Calculated properties

| Formula | Space group | Theory | Volume [Å³ per atom] |
|---|---|---|---|
| Y2Ni12As7 | P-6 | DFT (r2SCAN) | 13.6 |
| CdSiAsP | I212121 | DFT (r2SCAN) | 22.5 |
| Zr5Al3C | P63/mcm | DFT (PBEsol) | 18.2 |
| Ag2ZnSnTe3S | Cm | r2SCAN+rVV10 | 29.1 |